DFT results

Formula & Space group & System & Theory & Remark & Result \\
\hline
InGaZnO4 & P2/m & W on Ga's site, Ga and Zn ordered in rows, charge +1, spin 1, about Cs symmetry, nucleus: W with 5 O at 1.88 to 2.14 Å, part of the defect and with the most spin & PBEsol on HSE06 geometries & transition-metal guests' couplings missed their lab check; the orbital term is left out, and may be large; the isotropic part lacks core polarization & axial hyperfine parameter b for ¹⁸³W (with A∥ = a + 2b) 12.7 MHz \\
amorphous ternary oxide containing indium and gallium in a mole ratio of 2 to 1 & - & H atom (neighbours Ga at 1.73 Å (which has 4 O), In at 1.82 Å (4 O); nearest O at 2.34 and 2.49 Å) at an O vacancy with one H 4.3 Å away (charge -1; as H on metal; the missing O was bonded to 2 In and 1 Ga; the metals nearest to the vacant site are In at 1.8 Å, In at 2.0 Å, In at 2.2 Å, In at 2.3 Å and In at 3.8 Å) & r2SCAN meta-GGA & such values missed their lab check, which had only other elements; a learned potential made the glass; it may ionize in a larger cell; metals trap two of the electrons, and in HSE06 such forms are almost never as stable as charge +1 & C_Q(²H) 0.095 MHz; η$_{Q}$ 0.07 \\
amorphous multicomponent oxide with In, Ga and Zn cations in a mole ratio of 2:3:1 & - & O atom (neighbours Ga at 1.92 Å (which has 4 O), Ga at 1.93 Å (4 O), Zn at 2.22 Å (4 O), Zn at 2.25 Å (4 O); 1.72 Å from the defect) at an O vacancy (charge +2; the missing O was bonded to 2 Ga and 1 Zn; nearest metals Ga at 2.0 Å, Zn at 2.1 Å, Zn at 2.7 Å, Ga at 3.2 Å and Ga at 3.2 Å), 1 eV broadening, energy scale calibrated to ZnO's measured peak & LAK with a full core hole on r²SCAN geometries & such values missed their lab check; a learned potential made the glass; includes a lasting rearrangement of the glass & E$_{onset}$ (O K-edge, σ = 0.25 Mb) 532.43 eV; O K-edge XAS centroid (528–548 eV) 538.12 eV; energy position of peak 1 of 2 in the O K-edge X-ray absorption near-edge structure 533.7 eV; energy position of oxygen K-edge XANES peak 2 of 2 536.6 eV \\
Si(110), with one H on each top Si atom & - & etch step (*Si)(*SiH)SiCl2 + HCl(g) → (*SiH)SiCl3 + *SiH (HCl breaking the Si-Si back bond; once the site has reacted with 1 HCl), 1.25 nm² cell & r²SCAN+rVV10 & the group breaks off before the etchant binds & change in outward dipole moment per cell from the initial surface to the transition state 0.22 e Å; q$_{Hirshfeld}$(reacting Cl, TS) -0.04 e; q$_{Hirshfeld}$(reacting H, TS) 0.05 e \\
the gas-phase ligand exchange SiH2I2 + Si(CH3)3(N(CH3)2) → SiHI2N(CH3)2 + SiH(CH3)3 & - & - & ωB97X-D3(BJ) & - & Si–H bond distance (reacting bond, first reactant) 1.48 angstrom; Si-H Mayer BO (reacting bond, reactant 1) 0.94; first reactant's Hirshfeld charge on silicon 0.24 e; internuclear distance of the reacting Si–N bond in the second reactant 1.74 angstrom; MBO(Si–N) for the reacting bond in the second reactant 1.07; net atomic charge of Si in the second reactant from Hirshfeld analysis 0.41 e \\
SiH$_{3}$Br adsorbed on the Si-terminated HfSi(210) surface (b < c < a) & - & - & rev-vdW-DF2 & this method missed its lab check; some starts fell apart, so it may be short-lived & binding energy to the surface (negative if bound) -1.76 eV; E$_{f}$ [SiH$_{4}$(g)/HBr(g)/H$_{2}$(g) reference] -2.50 eV \\
tetragonal SiO$_{2}$ & P4$_{2}$/mnm, tetragonal & rutile-type structure, in tension along [100], other stresses relaxed & r2SCAN meta-GGA & - & minimum eigenvalue of the acoustic tensor at 10% tensile strain 117.7 GPa \\
antipolar orthorhombic (Pbca) Hf$_{0.75}$Zr$_{0.25}$O$_{2}$ doped with 6.25 cat.% Ba, charge-compensated by oxygen vacancies on 3.12% of the O sites & - & stress-free, one quasi-random Hf23Zr7Ba2O62 cell & HSE06 on r²SCAN+rVV10 geometries & not checked against measurements & ΔE vs. Pca2_1 -23.7 meV per formula unit \\
wurtzite AlN & P6$_{3}$mc, hexagonal & Ru$_{\mathrm{Al}}$ center, charge -2, 3 unpaired electrons & DFT (PBEsol) & - & Ru self-force constant along the softest principal axis 7.0 eV/Å²; middle eigenvalue of the on-site force-constant matrix of Ru 7.0 eV/Å²; on-site IFC of Ru (stiffest axis) 12.8 eV/Å² \\
amorphous multicomponent oxide with In, Ga and Zn cations in a mole ratio of 1:4:1 & - & H atom (of a hydroxyl; nearest O at 0.966 and 2.23 Å; its O has Zn at 2.01 Å (which has 4 O), Ga at 2.01 Å (5 O)) at interstitial H (charge +1; as a hydroxyl; nearest metals Ga at 2.4 Å, Ga at 2.4 Å, Zn at 2.4 Å, Ga at 2.8 Å and Zn at 3.1 Å) & LAK on r²SCAN geometries & such values missed their lab check, which had only other elements; a learned potential made the glass & C_Q(²H) 0.305 MHz; η$_{Q}$ 0.04 \\
hydroxylated m-HfO$_{2}$(-111) with terminal and bridging OH coverages of 2.3 and 2.3 nm⁻² & - & F atom (bonded to C, and to Hf of the surface) of intact adsorbed CF2, coverage 0.76 per nm² & r²SCAN on r²SCAN+rVV10 geometries & at best metastable, as a reacted form is lower; a bond of the surface opens & ground-state Bader charge of F -0.68 e; final-state partial charge on F from Bader analysis, including the charge of the core hole 0.03 e; change in adsorbate Bader electron population from the ground state to the core-hole state (overestimates electron transfer) 0.30 \\
zincblende Si$_{0.5}$Ge$_{0.5}$ & - & V$_{\mathrm{Ge}}$–V$_{\mathrm{Ge}}$ center, an ordered alloy, net spin 0 μB at charge 0 and 1 μB at charge -1 & r2SCAN meta-GGA & the same atoms are lower as another defect; the spin is unsure; may be a broken-symmetry spin state; such barriers missed their lab check, and real ones can be far lower & hole capture barrier from Marcus theory (initial charge state -1) 0.02 eV \\